Simulation summary

Calculations on the (100) surface plane of CrP₂ (C2/m) (14.1 Å film) with HSE03 (remark: doubtful: it includes the strain energy of another functional's geometry) yield a surface energy γ of 1.69 J m⁻².
With SevenNet-0 (machine-learned potential), we obtain for the (112̄0) surface plane of CuAg₃Co₂ (P3m1) (6.7 Å film) a surface energy γ of 1.07 J m⁻².
Calculations on the (112̄0) surface plane of Al₅NiCo₂Ru₂ (R3̄m) (8.2 Å film) with HSE06 hybrid DFT (remark: doubtful: it includes the strain energy of another functional's geometry) yield a surface energy γ of 2.54 J m⁻².
Calculations on the (110) surface plane of WVGe₄ (P4/mmm) (4.6 Å film) with r2SCAN meta-GGA yield a surface energy γ of 1.58 J m⁻².
Calculations on the (10-11) surface of RaCd2Sb2 (P-3m1) (11.1 Å film) with HISS+SOC (remark: doubtful: it includes the strain energy of another functional's geometry) yield a surface energy γ of 0.29 J m⁻².
With r2SCAN meta-GGA, we obtain for the (0001) surface plane of AuPt₃Sb₈ (R3̄) (11.3 Å film) a surface energy γ of 1.17 J m⁻².
With r2SCAN meta-GGA, we obtain for the (112̄0) surface plane of AuV₄C₂S (P6̄m2) (6.0 Å film) a surface energy γ of 2.26 J m⁻².
With HSE06 hybrid DFT, we obtain for the (010) surface of AgInTiS3 (Cmcm) (7.6 Å film) (remark: doubtful: it includes the strain energy of another functional's geometry) a surface energy γ of 0.38 J m⁻².
Calculations on the (010) surface plane of ZnCdMgSe₃ (Imm2) (4.2 Å film) with PBEsol+D3(BJ) (remark: doubtful: it includes the strain energy of another functional's geometry) yield a surface energy γ of 0.54 J m⁻².
Calculations on the (001) surface of Y4RhNi (C2/c) (5.0 Å film) with r2SCAN meta-GGA yield a surface energy γ of 1.00 J m⁻².
Calculations on the (101̄0) surface plane of Al₃CuY₃Ge₂ (P6̄2m) (6.0 Å film) with PET-OMAD-S (machine-learned potential) yield a surface energy γ of 1.22 J m⁻².
With r²SCAN+SOC, we obtain for the (101̄0) surface plane of AuPt (P6₃/mmc) (14.5 Å film) a surface energy γ of 1.17 J m⁻².
Calculations on the (110) surface plane of Pt₂Nb (Immm) (6.8 Å film) with HISS (remark: doubtful: it includes the strain energy of another functional's geometry) yield a surface energy γ of 2.04 J m⁻².
Calculations on the (110) surface plane of BiInCuCo (Pmc2₁) (16.1 Å film) with MACE-MPA-0 (machine-learned potential) yield a surface energy γ of 0.61 J m⁻².
Calculations on the (11-20) surface of NiAgCu4Al2 (R3m) (6.2 Å film) with EAM (force field) yield a surface energy γ of 1.29 J m⁻².
Calculations on the (112̄0) surface plane of SnCd₄S₃Te₂ (R3m) (4.1 Å film) with PET-OMat-S (machine-learned potential) (remark: doubtful: the cells may differ in a second way, such as a distortion that only some of them made, so their differences needn't come from the stated change) yield a surface energy γ of 0.03 J m⁻².
Calculations on the (11-20) surface of Ca3Zn2Ga (P-3m1) (7.7 Å film) with BEEF-vdW (remark: doubtful: it includes the strain energy of another functional's geometry) yield a surface energy γ of 0.72 J m⁻².
With HSE06 hybrid DFT, we obtain for the (001) surface plane of ZnLa₂Ca (Immm) (12.3 Å film) (remark: doubtful: it includes the strain energy of another functional's geometry) a surface energy γ of 0.98 J m⁻².
With DFT-LDA, we obtain for the (110) surface plane of AlNiCoTa (F4̄3m) (8.3 Å film) (remark: doubtful: it includes the strain energy of another functional's geometry) a surface energy γ of 2.34 J m⁻².
Calculations on the (112̄0) surface plane of NiLaSi₂ (R3̄m) (5.9 Å film) with DFT (PBEsol) yield a surface energy γ of 1.40 J m⁻².
With DFT (PBEsol), we obtain for the (10-11) surface of Cu5Al2 (R-3m) (11.5 Å film) (remark: doubtful: the cells may differ in a second way, such as a distortion that only some of them made, so their differences needn't come from the stated change) a surface energy γ of 1.31 J m⁻².
Calculations on the (0001) surface plane of CeCs₂Cl₆ (P3̄m1) (18.0 Å film) with MACE-MPA-0+D3(BJ) (machine-learned potential) yield a surface energy γ of 0.16 J m⁻².
Calculations on the (112̄0) surface plane of PdVS₂ (P6̄m2) (6.1 Å film) with r2SCAN meta-GGA yield a surface energy γ of 1.10 J m⁻².
With HSE06 hybrid DFT, we obtain for the (10-10) surface of MnSe (P63mc) (3.6 Å film) (remark: not the ground state) a surface energy γ of 0.34 J m⁻².
Calculations on the (010) surface plane of Ca₅SrO₆ (C2/m) (10.3 Å film) with r2SCAN meta-GGA yield a surface energy γ of 1.73 J m⁻².
With r2SCAN meta-GGA, we obtain for the (112̄0) surface plane of ZnNiBe₆ (R3̄m) (7.3 Å film) a surface energy γ of 1.76 J m⁻².
With DFT-LDA, we obtain for the (110) surface plane of ordered Ba₀.₈Sr₀.₂Zn (P4/mmm) (11.2 Å film) a surface energy γ of 0.80 J m⁻².
With HSE06 hybrid DFT, we obtain for the (010) surface plane of Ag₃Au (C2/m) (5.7 Å film) (remark: doubtful: it includes the strain energy of another functional's geometry) a surface energy γ of 0.95 J m⁻².
With HSE06 hybrid DFT, we obtain for the (11-20) surface of V3AgS6 (R-3) (10.9 Å film) (remark: doubtful: it includes the strain energy of another functional's geometry) a surface energy γ of -0.10 J m⁻².
Calculations on the (110) surface plane of PdLaMg₂ (Cmcm) (11.9 Å film) with HSE06 hybrid DFT (remark: doubtful: it includes the strain energy of another functional's geometry) yield a surface energy γ of 1.03 J m⁻².
Calculations on the (001) surface of scheelite-type ScVO4 (I41/a) (7.9 Å film) with DFT-LDA (remark: doubtful: it includes the strain energy of another functional's geometry) yield a surface energy γ of 0.91 J m⁻².
Calculations on the (112̄0) surface plane of ordered In₀.₂Ga₀.₂Al₀.₆Sb (R3m) (6.6 Å film) with SCAN+rVV10 (remark: doubtful: it includes the strain energy of another functional's geometry) yield a surface energy γ of 0.69 J m⁻².